With r2SCAN, we obtain for KCu(CN)2 (space group R-3m) a formation energy of -0.05 eV per atom.

With PBE, we obtain for AgBaPrSe$_{3}$ (space group Cmcm) a volume of 29.0 Å³ per atom.